Simulation summary

orthorhombic SnCa₂Se₂S [Imm2] | PET-OMAD-S (machine-learned potential) | mixing enthalpy with respect to Immm Ca₂SnS₃ and Immm Ca₂SnSe₃: 6.896 meV per atom
γ-magnesium orthogermanate, uniaxially strained by +1.5% along [001] | DFT-PBEsol | calculated lowest direct bandgap: 3.176 eV; vs lab value: Mg2GeO4 (spinel, Fd-3m): optical gap = 5.1 eV (film, spectroscopic ellipsometry)
trigonal Cd₂Hg₂Ba₃As₄ [P-3m1] | MACE-MPA-0 (machine-learned potential) | elastic stiffness coefficient c44: 16.88 GPa | polycrystalline Poisson's ratio ν (Hill average): 0.313 | v_L (polycrystal): 2.993 km s⁻¹ | shear sound speed (polycrystalline): 1.561 km s⁻¹ | θ_D from elastic constants: 167.1 K
Sc2ZrIn [P4/mmm] | DFT (LDA) (remark: without LO-TO splitting) | highest optical phonon frequency at Γ: 218 cm⁻¹
tetragonal MoSnY₂O₈ [I-4] | r2SCAN-L (remark: doubtful) | harmonic mean of the directional hole effective masses: 3.479 m0
tetragonal ZnCdZrSc [P4mm] | DFT (r2SCAN) | ρ_calc: 6.530 g/cm³ | mean nearest-neighbour (NN) spacing: 2.910 angstrom | lattice parameter a: 3.320 angstrom | cell parameter along the c axis: 7.245 angstrom | avg. NN distance at the Cd site (14 neighbors): 3.212 angstrom
trigonal ZnCdCuO₃ [P-3m1] | SevenNet-l3i5 (machine-learned potential) | cell volume per atom: 11.1 Å³/atom
rhombohedral BiMgCaBr [R-3m], cell parameters taken from CaMgBiI | HSE06+D3 | mean nearest-neighbour (NN) spacing: 2.948 angstrom | avg. NN distance at the Br site (3 neighbors): 3.014 angstrom